First-principles data

- KPb2YBr8 (potassium lead yttrium bromide) (P2/m, monoclinic): HSE06 hybrid DFT calculated smallest valence-to-conduction band separation at the same k-point 3.90 eV, calculated band gap including spin-orbit coupling 3.25 eV, calculated lowest direct bandgap including spin-orbit interaction 3.25 eV
- Ni(SCN)2 (nickel dithiocyanate) (C2/m, monoclinic): HSE06 hybrid DFT calculated smallest valence-to-conduction band separation at the same k-point 3.18 eV